α-quartz silicon dioxide in No. 154, Cu_i–B_Si, charge 0, C1 symmetry, local vibrational mode: the 3rd highest of 4, mostly of atoms other than the defect's B, in a phonon gap / DFT-r2SCAN / fraction of the mode's kinetic energy on one O atom 1.54 Å from the defect B atom 0.34 / fraction of the mode's kinetic energy on one O atom 1.51 Å from the defect B atom 0.21 / fraction of the mode's kinetic energy on a nearby Si atom (largest contribution among 3 such atoms) 0.18 / modal KE fraction (nearby Si, 2nd highest value of 3) 0.09 / kinetic energy distribution (KED) fraction for the B atom in the defect 0.06 / normalised kinetic energy distribution (KED) weight of the Si atom contributing 3rd most to the mode out of 3 nearby 0.03
4H-silicon carbide, C_i defect, 4H polytype, charge -2, C1 symmetry, local vibrational mode: the highest of 2, an asymmetric C-C-Si stretch / DFT-r2SCAN / kinetic energy distribution (KED) fraction for the C atom in the defect 0.65 / fractional contribution to the mode kinetic energy from one C neighbor 1.47 Å from the defect's C 0.28 / kinetic energy fraction of the mode localized on a Si neighbor at 1.70 Å from the defect C 0.05 / angle between the c axis and the displacement of the defect C atom 67 degrees
o-hafnia in No. 29, H_i–F_O, charge 0, at a 3-fold site of O, C1 symmetry, local vibrational mode: the highest of 3 / DFT-r2SCAN / kinetic energy distribution (KED) fraction for the H atom in the defect 0.98
silicon-I, B_Si–Au_Si, charge 0, Cs but nearly C3v symmetry, local vibrational mode: the 2nd highest of 2 / DFT-r2SCAN (remark: the ground state's spin is unsure; another spin is lower in r2SCAN) / kinetic energy distribution (KED) fraction for the B atom in the defect 0.76 / kinetic energy fraction of the mode localized on a Si neighbor at 2.06 Å from the defect B 0.13 / greater of the fractional contributions to the mode kinetic energy from the 2 Si neighbours 2.05 Å away from the B of the defect 0.06 / fraction of the mode's kinetic energy on a Si atom 2.05 Å from the defect's B atom (smaller fraction of 2 such atoms) 0.04 / tilt of the defect B atom's oscillation direction away from ⟨111⟩ 22 degrees